AlN, complex of Li at the Al position and Li at the Al position (LiAl–LiAl), charge -1, spin 1/2, about C1 symmetry, nucleus: N with 4 Al at 1.89 to 1.90 Å, 2.83 Å from the atom with the most spin | r²SCAN on HSE06 geometries (remark: the ground state is unsure) | e²Qq/h (¹⁴N): 0.14 MHz | spin-up minus spin-down electron count in the atom's Voronoi cell: 0.029 electrons